{"compound": "MoSSe", "space_group": "P-3m1", "method": "r2SCAN+D3(BJ)", "lattice constant a [Å]": 3.238, "lattice constant c [Å]": 12.75}